Computed values

As2CuNiSr2 (P-6m2), on the lattice of Sr2NiCuP2
functional: DFT (PBEsol)
phonon-induced electrical resistivity parallel to the basal plane at room temperature: 11.65 uOhm cm
electron-phonon coupling constant λ: 0.191
300 K electron mean free path: 13.07 nm